Task: estimate the HSE06 ΔSCF on r²SCAN+rVV10 geometries result for a surface Hf atom (bonded to 3 O and 4 F, and to O of the adsorbate; 2.2 Å below the adsorbate-free surface's top heavy atom) beside intact adsorbed W(CO)6 on surface-fluorinated (-111)-oriented monoclinic HfO2 (fluorine areal density 18.3 nm⁻²) (coverage 0.76 per nm²) (remark: its lab check passed, but had no case like this; the surface is metastable, as it has a lower form; its calibration, in a metal, may not carry over; a bond of the surface opens; less sure, as electrons probably drifted into a level that the hole pulls down; less sure for a transition metal in a compound).
Answer: BE(Hf 4f7/2) relative to E_vac of the surface prior to adsorption (single-line experimental calibration) 24.90 eV

Task: estimate the r²SCAN ΔSCF on r²SCAN+rVV10 geometries result for a Hf atom (in C8H26HfN4; bonded to 4 N, and to O of the surface) of reacted Hf(NMe2)4 (turned into C8H26HfN4 (with H2 from the slab, on O)) on AlN(0001) with 75% OH and 25% H2O on the top-layer Al sites (coverage 1.00 per nm²) (remark: its lab check passed, but had no case like this; the slab has an unscreened polarization field; the surface is metastable, as it has a lower form; the slab's own field lowers the top's lines by roughly 0.55 eV against the substrate's; its calibration, in a metal, may not carry over; other products may be lower; less sure for a transition metal in a compound).
Answer: BE(Hf 4f7/2) relative to E_vac of the surface prior to adsorption (single-line experimental calibration) 21.99 eV